When D513 Ni2Al3(11-20) with one adsorbed Cl atom per cell (135 Å² surface cell) is calculated with DFT (r2SCAN), the mean Al-Cl bond length between added atoms and substrate is 2.21 angstrom and the mean Ni-Cl bond length between added atoms and substrate is 2.43 angstrom.
When fluorine substituting for oxygen in amorphous In$_{2}$O$_{3}$ (at an O site originally bonded to In at 2.15 Å, In at 2.17 Å, In at 2.20 Å, In at 2.33 Å) is calculated with HISS (remark: a learned potential made the glass; not checked against measurements; one site in one model), the energy of reaction of ½F$_{2}$ with the oxygen vacancy of charge 0 to give a filled site of charge +1 (Fermi level at the bottom of the conduction band, negative if energetically favourable) is -4.12 eV and the energy of reaction of ½F$_{2}$ with the oxygen vacancy of charge +2 to give a filled site of charge +1 (Fermi level at the bottom of the conduction band, negative if energetically favourable) is -4.30 eV.
We ran PBEsol + Boltzmann transport with a constant relaxation time on hexagonal La$_{3}$MgBi$_{5}$ (P6$_{3}$/mcm) (r2SCAN structure) (remark: the same calculation in r2SCAN missed its lab check on Hall coefficients for a constant mean free path; without dispersion, so weakly bound layers or chains may lie too far apart; a component's sign depends on the scattering that is assumed) and found that its ordinary R$_{H}$ at 295 K (H ∥ a, low-field limit, negative if electron-like) is 1.57 ×10⁻¹⁰ m³/C, its low-field ordinary R$_{H}$ (295 K, H ∥ c) is 29.6 ×10⁻¹⁰ m³/C and its 295 K ordinary Hall coeff. (low field, avg. over directions, − for electrons, + for holes) is 10.9 ×10⁻¹⁰ m³/C.
We ran PBE0-D3(BJ)/SMD//B3LYP-D4 on the aqueous-phase scission of the Si-O linkage by HCl in the Si(OSiH$_{3}$)$_{2}$(CH$_{3}$)-OSiH$_{3}$ cluster representing a low-κ SiCOH dielectric (3 further explicit waters, etchant at 1 mol/L, its parts already together, an alternative to the lowest path found, associative path) (remark: this method missed its lab check) and found that its overall free-energy barrier ΔG‡ (25 °C, largest climb from the reactants or any earlier minimum) is 97.1 kJ/mol.
We ran one-shot HSE06 on r2SCAN+rVV10 orbitals and geometries on an isolated slab with 8 metal-atom layers built from bulk ferroelectric Pca21 ZrO$_{2}$ in the (011) orientation (polar axis c, with 5 H2O taken up on each face per 38 Å² cell) (remark: not checked against measurements; some molecules are loosely bound and turn easily; sensitive to the arrangement of H; the k-mesh can miss a band edge) and found that its ionization potential (IP) on the positive-polarization side is 5.36 eV, its ionization energy of the negative polar surface is 7.43 eV, its electron affinity (positive polarization face) is 0.95 eV, its electron affinity of the negative polar surface is 3.02 eV and its computed E$_{g}$ (counting any surface states) is 4.4 eV.
We ran DFT-PBEsol on a 3-atom W cluster on hydroxylated α-Al$_{2}$O$_{3}$(0001), with 15.3 bridging OH per nm² (unreacted with the surface) (remark: the same calculation in r2SCAN+rVV10 missed its lab check; rests on an intact structure that is metastable against reacting with the surface; the flat form isn't level) and found that its energy of the heaped or upright form less the flat-lying form is -0.05 eV.
We ran r2SCAN+rVV10 on the reaction HfCp(NMe2)3 → C11H22HfN3* + H* (by C-H scission; HfCp(NMe2)3 = (cyclopentadienyl)tris(dimethylamido)hafnium) at a full inhibitor layer of pyridine (bound by pyridine → C5H4N* + ½ H2; 4.7 per nm²), less one molecule per cell, on W (110), bare (1.48 nm² cell) (remark: not checked against measurements; a product has no bond to the surface, and might desorb; the inhibitors move aside, over an unknown barrier) and found that its reaction energy to the adsorbed products, relative to the separated reactants is -0.43 eV.
When CHNH$_{2}$(ads) on TiSi(210) (Si-term., b < c < a) is calculated with r2SCAN+rVV10//rev-vdW-DF2 (remark: the same calculation in rev-vdW-DF2 missed its lab check), the ΔE$_{f}$ (vs. CH$_{4}$(g), NH$_{3}$(g), H$_{2}$(g)) is 0.73 eV.
We ran transition-state theory on HSE06-D3(BJ)//r2SCAN+rVV10 on the reaction H(g) + Cl* → HCl(g) (abstraction by a radical) at a surface Si atom on chlorine-passivated silicon (001) 2×1 surface with one buried P atom just under the reaction site (2.36 nm² cell) (remark: r2SCAN+rVV10 missed its lab check on barriers; its electronic state is in doubt) and found that its log10(rate/s⁻¹) per free site from the gas at 1 Torr, 400 °C is 3.3, its log10(rate/s⁻¹) per free site from the gas at 1 Torr, 600 °C is 3.9, its log10(rate/s⁻¹) per free site from the gas at 1 Torr, 800 °C is 4.4 and its log10(rate/s⁻¹) per free site from the gas at 1 Torr, 1000 °C is 4.6.
We ran PBE0-D3(BJ)//ωB97X-D3(BJ) on the gas-phase electron–Rh(O)H collision process yielding the RhH⁺ fragment ion, a neutral O atom and 2 free electrons (remark: not checked against measurements) and found that its 0 K thermochemical threshold energy is 12.15 eV.
We ran HSE06 on r2SCAN geometries on an added Ru atom in a-Si:H (H content 10 at.%) (charge +2, Fermi level at mid-gap, mean over cells' lowest sites) (remark: not checked against measurements; a learned potential made the glass; an electronic state is unsure; charge or spin leaves the guest in some cells; the glass settled further in some cells) and found that its formation energy with μ_Ru set to the energy of an isolated Ru atom is -4.79 eV.
When Mg and Si co-doped wurtzite GaN (16.7% and 16.7% of cation sites, respectively) ((0001) film at 0% biaxial strain, one quasi-random Ga32Mg8Si8N48 cell) is calculated with r2SCAN+rVV10, the ECN of Ga is 3.9, the d$_{mean}$(Ga), bond length is 1.938 angstrom, the ECN of Mg is 3.9, the d$_{mean}$(Mg), bond length is 2.033 angstrom, the ECN of Si is 3.9 and the d$_{mean}$(Si), bond length is 1.773 angstrom.